Zn2CdS3 (I-4m2), biaxial ε_∥ = +1.5%, (001) plane
functional: PBEsol
volume per atom: 21.2 Å³ per atom

MnCuSb (P4/nmm)
functional: PBEsol+SOC
electronic density of states near the Fermi level (within about 0.2 eV): 0.639 states/eV per atom
maximum atom-resolved spin moment: 1.957 μ_B
maximum absolute local orbital moment: 0.026 μ_B
observed: MnCuSb (cubic, F-43m): ordered moment = 3.9 μB (for Mn, 4.2 K)

MgScHf2N (P4/mmm)
functional: LDA
volume per atom: 16.9 Å³ per atom

FeTe5 (C2/m)
functional: PBEsol
mean distance between the iron site and the 6 closest atoms: 2.723 Å

Zn3Hg2STe4 (R3m)
functional: PET-OMAD-S+D3(BJ) (machine-learned potential)
volume per atom: 27.6 Å³ per atom

ordered MgTe0.75Se0.25 (Pmm2)
functional: r2SCAN
volume per atom: 31.8 Å³ per atom

diarsenic trisulfide (Pnma)
functional: HSE12
calculated bandgap: 2.04 eV
observed: As2S3 (monoclinic, P21/c): band gap = 2.5 eV

2H-tin(IV) sulfide, biaxial ε_∥ = +1.6%, (10-10) plane
functional: rVV10
calculated bandgap: 0.95 eV
observed: unstrained SnS2 (P-3m1): band gap = 2.2 eV (298 K, direct)